DFT results

- NaScCrF6 (Pc): r²SCAN+U (remark: the magnetic order is undecided) total magnetic moment per atom 0.44 Bohr magnetons per atom
- AgBiI<sub>4</sub> (P2/m): HSE06 total magnetic moment per atom 0.00 Bohr magnetons per atom
- TlAuCl<sub>2</sub> (C2/m): r²SCAN+rVV10 total magnetic moment per atom 0.00 Bohr magnetons per atom
- NpNi<sub>2</sub>Ge<sub>2</sub> (I4/mmm): r2SCAN total magnetic moment per atom 0.00 Bohr magnetons per atom